Q: What does MS-B86bl give for a neutral Hf vacancy (site 1 of 2) in Hf4SnC2As (P-6m2) (32-atom cell, from the pure elements) (remark: doubtful: it includes the strain energy of another functional's geometry)?
A: The formation energy is 5.14 eV.

Task: estimate the r²SCAN+rVV10 result for the neutral point defect Hf$_{Zr}$ in HfZrGe$_2$As$_2$ (P4mm) (24-atom supercell, referenced to the pure elements).
Answer: formation energy 0.32 eV

Task: estimate the AM05 result for the neutral point defect Mn$_{Pd}$ in MnPdAl$_2$ (P4/mmm) (32-atom supercell, referenced to the pure elements) (remark: doubtful: it includes the strain energy of another functional's geometry).
Answer: formation energy 1.81 eV

Task: estimate the hybrid DFT (HSE06) result for a neutral Ag-on-Mo antisite (site 3 of 3) in Mo5Ag (C2/m) (36-atom cell, Ag-rich) (remark: doubtful: it includes the strain energy of another functional's geometry).
Answer: formation energy 1.47 eV

Q: What does SevenNet-l3i5 (machine-learned potential) give for the neutral point defect V$_{Mg}$ (next to 3 S and 1 Se) in Mg$_2$Cd$_2$S$_3$Se (R3m) (32-atom supercell, referenced to the pure elements)?
A: The formation energy is 4.51 eV.

Q: What does hybrid DFT (HSE06) give for a neutral Nb vacancy in Nb2RuSi2 (C2/m) (30-atom cell, from the pure elements) (remark: doubtful: it includes the strain energy of another functional's geometry)?
A: The formation energy is 3.62 eV.

Q: What does MS-B86bl give for the neutral point defect V$_{Pt}$ (site 4 of 4) in Y$_3$Pt$_8$Cu (P1) (36-atom supercell, referenced to the pure elements) (remark: doubtful: it includes the strain energy of another functional's geometry)?
A: The formation energy is 2.25 eV.

Task: estimate the DFT (r2SCAN) result for a neutral Au-on-Cu antisite in AuCu4 (C2/m) (30-atom cell, Au-rich).
Answer: formation energy 0.10 eV

Q: What does PET-OMat-S (machine-learned potential) give for the neutral point defect V$_{Sc}$ (site 2 of 2) in Sc$_6$ZnSe$_5$ (C2/m) (36-atom supercell, referenced to the pure elements)?
A: The formation energy is 1.37 eV.

Task: estimate the r²SCAN+rVV10 result for the neutral point defect V$_{Ca}$ in CaCoNiSi$_2$ (I$\bar{4}$m2) (25-atom supercell, referenced to the pure elements).
Answer: formation energy 3.64 eV

Task: estimate the hybrid DFT (HSE06) result for the neutral point defect Th$_{i}$ in filled skutterudite ThPt$_4$Ge$_{12}$ (34-atom supercell, referenced to the pure elements) (remark: doubtful: it includes the strain energy of another functional's geometry).
Answer: formation energy -0.19 eV

Q: What does SevenNet-0 (machine-learned potential) give for a neutral Ti-on-Si antisite (site 2 of 2) in Ti2Si2MoC5 (R3m) (40-atom cell, from the pure elements)?
A: The formation energy is -0.35 eV.

Q: What does DFT (r2SCAN) give for the neutral point defect O$_{i}$ in SrPd$_2$ZnGa (I$\bar{4}$m2) (25-atom supercell, referenced to the pure elements)?
A: The formation energy is -2.59 eV.

Q: What does DFT (LDA) give for the neutral point defect K$_{i}$ in KCu$_3$Se$_2$ (C2/m) (36-atom supercell, referenced to the pure elements) (remark: doubtful: it includes the strain energy of another functional's geometry)?
A: The formation energy is 0.92 eV.

Q: What does hybrid DFT (HSE06) give for the neutral point defect Fe$_{B}$ (site 1 of 2) in Fe$_2$B$_2$O$_5$ (P$\bar{1}$) (36-atom supercell, referenced to the pure elements) (remark: doubtful: it includes the strain energy of another functional's geometry)?
A: The formation energy is 4.04 eV.

Task: estimate the DFT-PBEsol result for a neutral Mn vacancy in RbCuMnTe2 (Imm2) (30-atom cell, from the pure elements) (remark: doubtful: it relaxed to a cell whose proportions differ from the given one's by over 8%).
Answer: formation energy 0.74 eV